r²SCAN+rVV10 predicts that rock-salt MgO with 1 Sc for Mg and 1 Li for Mg in 16 formula units (lowest arrangement found, stress-free, space group I4/mmm) (remark: not checked against measurements) has a mean bond length of Mg of 2.097 Å, a shortest bond of Mg of 2.046 Å, an effective coordination number of Mg of 6, a largest displacement of Mg from its ideal site of 0.07 Å, a mean bond length of Li of 2.149 Å and a shortest bond of Li of 2.140 Å.
r²SCAN+rVV10 gives perovskite BaZrO3 with 1 Mg and 1 W both substituting for Zr per 8 formula units (lowest-energy configuration in the search, zero-stress geometry, symmetry C2/m) (remark: not checked against measurements; its symmetry isn't settled) a mean bond length of Mg of 2.122 Å, a shortest bond of Mg of 2.080 Å, an effective coordination number of Mg of 5.6, a largest displacement of Mg from its ideal site of 0.00 Å and a largest displacement of O from its ideal site of 0.20 Å.